| crystal | system | theory | remark | core-level C 1s binding-energy shift (relative to C bonded to 3 H and C in gaseous tBuCOOH) [eV] | initial-state part of the C 1s shift (relative to C bonded to 3 H and C in gaseous tBuCOOH) [eV] | final-state (screening) part of the C 1s shift (relative to C bonded to 3 H and C in gaseous tBuCOOH) [eV] |
|---|---|---|---|---|---|---|
| amorphous SiO2 with 4.1 OH per nm² | C atom (in a molecule with no bond to the surface; bonded to 3 H and C; one of 3 alike) of intact adsorbed tBuCOOH, coverage 0.69 per nm² | r²SCAN ΔSCF on r²SCAN+rVV10 geometries | not checked against measurements; one small patch, and a learned potential made the glass; the surface is metastable, as it has a lower form | -0.58 | 0.09 | -0.67 |